| Compound | System | Theory | Remark | Result |
|---|---|---|---|---|
| reaction Ru(CH2CHCH2)2(cod)* → Ru(CH2CHCH2)(CH2CHCH)(cod)* + H* on Ru(0001) precovered with 7.5 NH per nm² | 1.59 nm² cell, cod: 1,5-cyclooctadiene | harmonic transition-state theory on optB88-vdW//rev-vdW-DF2 | the same calculation in rev-vdW-DF2 missed its lab check on clean surfaces' barriers; the layer has a lower arrangement that the search missed; may be too fast, as any rise to the separated fragments isn't counted | log10 of the forward rate constant in s⁻¹ (200 °C) 9.8; log10 of the forward rate constant in s⁻¹ (300 °C) 10.3; log10 of the forward rate constant in s⁻¹ (400 °C) 10.7 |
| reaction Ir(EtCp)(cod)* + O* → Ir(cyclo[C(CHCH3)CHCHCHCH])(cod)* + OH* on Ir(211) precovered with 7.7 O per nm² | 1.82 nm² cell, cod: 1,5-cyclooctadiene | harmonic transition-state theory on optB88-vdW//rev-vdW-DF2 | the same calculation in rev-vdW-DF2 missed its lab check on clean surfaces' barriers; may be too fast, as any rise to the separated fragments isn't counted | log10 of the forward rate constant in s⁻¹ (200 °C, per site at unit coverages) 5.8; log10 of the forward rate constant in s⁻¹ (300 °C, per site at unit coverages) 7.1; log10 of the forward rate constant in s⁻¹ (400 °C, per site at unit coverages) 8.1 |
| reaction chd* → cyclo[CH2CHCHCHCHCH]* + H* on Rh(111) precovered with 11.9 H per nm² | 1.01 nm² cell, chd: 1,3-cyclohexadiene | harmonic transition-state theory on r2SCAN+rVV10//rev-vdW-DF2 | the same calculation in rev-vdW-DF2 missed its lab check on clean surfaces' barriers; the slab's lower magnetic state isn't used; may be too fast, as any rise to the separated fragments isn't counted | log10 of the forward rate constant in s⁻¹ (200 °C) 8.9; log10 of the forward rate constant in s⁻¹ (300 °C) 9.5; log10 of the forward rate constant in s⁻¹ (400 °C) 10.0 |